Calculated properties

At the r2SCAN level, Hg substituting for Al (site 4 of 6) in Ru2NiAgAl6 (C2) (1 in 18) shows a lattice parameter a of 4.461 angstrom, a unit-cell edge length b of 14.20 angstrom, a unit cell dimension c of 4.451 angstrom, a ⟨d⟩ from the doped site to its 14 NNs of 2.894 angstrom and a lattice volume change on a per-atom basis of 1.931 %.